First-principles data

Crystal	System	Theory	Remark	Result
C54-TiSi2(001)/Cl (11.9 nm⁻²)/C54-TiSi2(001) junction	bottom-to-top sequence, in-plane close-packed directions aligned, indexed with a < b < c	DFT-r2SCAN	an idealized interface; a lower structure may exist	mean Bader charge of the interlayer's Cl atoms -0.65 e; shortest Cl-Si distance 2.83 Å; shortest Cl-Ti distance 2.37 Å
Os2Al3-structured Ru2Al3(110) on both sides of 8 Cl atoms per square nanometre	stack given from the bottom upwards, close-packed rows aligned	DFT-r2SCAN	an idealized interface	mean Bader charge of the interlayer's Cl atoms -0.65 e; shortest Cl-Al distance 2.26 Å; shortest Cl-Ru distance 2.40 Å
metal-to-metal interface of fcc Cu(111) with an interfacial Cl dose of 7.5 × 10¹⁴ at/cm²	aligned leads with parallel close-packed rows, layers given bottom to top	DFT-r2SCAN	an idealized interface	mean Bader charge of the interlayer's Cl atoms -0.59 e; shortest Cl-Cu distance 2.40 Å
Cl-decorated interface (7.3 Cl/nm²) between two C49 ZrSi2(001) crystals	stack given from the bottom upwards, close-packed rows aligned	DFT-r2SCAN	an idealized interface; a lower structure may exist	mean Bader charge of the interlayer's Cl atoms -0.71 e; shortest Cl-Si distance 3.40 Å; shortest Cl-Zr distance 2.45 Å